DFT results

0.25 ML O(fcc)/Ir(111)-(2×2), F atom (bonded to C) of intact adsorbed CF, coverage = 0.98/nm2 by PBEsol ΔSCF on r2SCAN+rVV10 geometries (remark: not checked against measurements; at best metastable, as a reacted form is lower; a bond of the surface opens) → F 1s XPS chemical shift referenced to F bonded to H in the free HF molecule after addition of the adsorbate-free surface's work function -2.49 eV
isolated neutral Br–Y atom pair, pair energy minus the sum of the isolated-atom energies, lowest state found by scalar-relativistic r2SCAN (remark: not checked against measurements) → potential energy of interaction with the atoms 1.3 Å apart 56.00 eV, potential energy of interaction with the atoms 1.4 Å apart 38.10 eV, potential energy of interaction with the atoms 1.5 Å apart 24.74 eV, potential energy of interaction with the atoms 1.6 Å apart 15.39 eV, potential energy of interaction with the atoms 1.8 Å apart 4.245 eV, potential energy of interaction with the atoms 2 Å apart -1.137 eV